First-principles data

Crystal & Space group & Case & Theory & Result \\
\hline
Pt$_{4}$ZrHfSc$_{2}$La$_{2}$ & #21 & - & OFR2 & density of states within about 0.2 eV of the Fermi level 0.820 states/eV per atom \\
La4Rh4InPb & C2/m & - & WC & density of states within about 0.2 eV of the Fermi level 0.736 states/eV per atom \\
Pt$_{9}$Pd$_{2}$Mn & #123 & using the MnCo$_{2}$Pt$_{9}$ cell parameters & DFT-r2SCAN & density of states within about 0.4 eV of the Fermi level 1.113 states/eV per atom; spin polarisation near the Fermi level 9.49 %; shear modulus (Hill average) 82.94 GPa; Young's modulus (Hill average) 226.7 GPa; elastic constant C11 354.3 GPa; elastic constant C12 254.3 GPa \\
KCsSeF$_{6}$ & #149 & - & DFT-HSE06 & calculated smallest direct gap 5.863 eV; median energy of the optical transitions 11.61 eV \\
RhNaRbF$_{6}$ & #149 & - & DFT-HSE06 & lowest optical phonon at the zone centre (negative if imaginary) 21.09 cm⁻¹ \\
CS2 & P42/mnm & at 1.5 GPa & rVV10 & calculated smallest direct gap 2.398 eV \\
LiNbPt2 & P4/mmm & - & DFT-r2SCAN & density of states within about 0.2 eV of the Fermi level 0.587 states/eV per atom; mean Fermi velocity 5.684 10⁵ m/s; shear modulus (Hill average) 77.76 GPa; Young's modulus (Hill average) 198.1 GPa; elastic constant C11 276.9 GPa; elastic constant C12 102.8 GPa \\
Fe$_{3}$B (triiron boride) & #121 & - & MACE-MPA-0 (machine-learned potential) & formation energy -0.20 eV per atom \\